First-principles data

Ba2Au4Ge3Si (space group P-4m2) by DFT-r2SCAN => absorption of a small sphere in water (400 to 700 nm) 20 μm²/μm³, absorption of a small sphere in water (700 to 1350 nm) 7.0 μm²/μm³